## m-HfO₂, C_O–C_O complex, charge +1, spin 1/2, on the O site with 3 Hf at a mean 2.08 Å and the O site with 3 Hf at a mean 2.08 Å, about C1 symmetry, nucleus: Hf with 6 O at 2.05 to 2.21 Å and 1 C at 2.36 Å, 2.36 Å from the atom with the most spin
PBEsol on HSE06 geometries results
remark: hardly checked against measurements for such a metal; the orbital term is left out, and may be large; the isotropic part lacks core polarization
¹⁷⁷Hf Fermi contact hyperfine interaction: -8.93 MHz
b(¹⁷⁷Hf) in A∥ = a + 2b: 2.13 MHz